GFN1-xTB (tight binding) predicts that Ir has a bulk modulus of 212 GPa. Measurements on it find a bulk modulus of 355 GPa (fcc).